First-principles data

According to GGA-PBEsol, In<sub>2</sub>GaAlO<sub>6</sub> (space group #146) (+1.2% biaxial strain parallel to (0001)) has a calculated electronic band gap of 1.88 eV.

At the GGA-PBEsol level, Sc<sub>2</sub>AlN<sub>3</sub> (space group #146) (remark: doubtful) shows a c-axis length of 13.43 Å.

At the EAM (force field) level, Ti<sub>2</sub>TaMo<sub>3</sub> (space group #65) (-2% biaxial strain parallel to (001)) shows an E<sub>strained</sub> − E<sub>unstrained</sub> of 15.38 meV per atom and an avg. in-plane stress (+ = tension) of -7.732 GPa.

At the DFT-LDA level, CdHgSe2 (space group P-4m2) shows a Hill-averaged shear modulus G<sub>H</sub> of 15.53 GPa, a Young's modulus (Voigt–Reuss–Hill average) of 42.78 GPa, an elastic stiffness coefficient c<sub>11</sub> of 84.40 GPa, an elastic stiffness coefficient c<sub>12</sub> of 37.89 GPa, an elastic stiffness coefficient c<sub>13</sub> of 52.30 GPa and an elastic stiffness coefficient c<sub>33</sub> of 68.99 GPa.

At the GGA-PBE level, TiCoNiSi<sub>6</sub> (space group #156) (+4.5% shear deformation between [0001] and [11-20]) shows a density of states within about 0.2 eV of the Fermi energy of 0.262 states/eV per atom, an E<sub>strained</sub> − E<sub>unstrained</sub> of 8.739 meV per atom and a shearing stress (τ) of 4.371 GPa.

At the GGA-PBEsol level, MgZn<sub>2</sub>SSe<sub>2</sub> (space group #156) shows a static dielectric constant of 9.0.

At the EAM (force field) level, Al2Cu (space group P-3m1) (+0.5% uniaxial strain along [1-100]) (remark: doubtful: it relaxed to a cell whose proportions differ from the given one's by over 8%) shows an E<sub>strained</sub> − E<sub>unstrained</sub> of 0.126 meV per atom and an axial stress under uniaxial loading (tensile positive) of 0.591 GPa.

At the GGA-PBE level, BiSmCuO4 (space group I4mm) (uniaxial [100] strain of +1.6%) shows a V/N of 14.0 Å³/atom.

According to MACE-MPA-0 (machine-learned potential), Ba<sub>3</sub>ZrTi<sub>2</sub>O<sub>9</sub> (space group #99) has a V/N of 14.0 Å³/atom.

At the PBE0@PBE level, Zr<sub>2</sub>Se<sub>3</sub>S (space group #8) shows a calculated minimum direct band gap of 1.521 eV.

At the GGA-PBE level, Pb<sub>3</sub>HgVP<sub>4</sub> (space group #215) (at 6 GPa) (remark: doubtful) shows a density of states within about 0.2 eV of the Fermi energy of 0.479 states/eV per atom.

According to PET-OMat-S (machine-learned potential), WMo<sub>2</sub>Ni<sub>2</sub> (space group #12) (+1% uniaxial strain parallel to [100]) has a V/N of 13.9 Å³/atom.